Simulation summary

## Ga8P3As2Sb3 in Pm, -1.2% biaxial strain in the (100) plane
PBE results
lattice parameter along the a axis: 7.164 Å
b: 8.153 Å
lattice constant c: 7.062 Å
volumetric mass density: 4.966 g/cm^3
mean NN distance: 2.452 Å
smallest first-neighbour distance of antimony: 2.587 Å

## InGaAsSb in P3m1
PBEsol results
lattice parameter along the a axis: 4.301 Å
lattice constant c: 7.091 Å
volumetric mass density: 5.574 g/cm^3
mean NN distance: 2.553 Å

## NbTaSiGe in Pmm2, at 10 GPa
PBEsol results
lattice parameter along the a axis: 3.130 Å
b: 8.058 Å
lattice constant c: 4.861 Å
volumetric mass density: 10.14 g/cm^3
mean NN distance: 2.642 Å
average distance from the Ta site to its 12 nearest neighbors: 2.810 Å

## HgNi4Fe3 in Pmmm, orthorhombic, under biaxial strain of +0.8% in the (001) plane
PBE results
lattice parameter along the a axis: 3.677 Å
b: 3.754 Å
lattice constant c: 7.269 Å
volumetric mass density: 9.979 g/cm^3
mean NN distance: 2.512 Å
smallest first-neighbour distance of iron: 2.458 Å